r²SCAN predicts that PbAlIrO$_6$ [P$\bar{3}$1c] has a N(E$_F$) of 0.085 per eV per atom.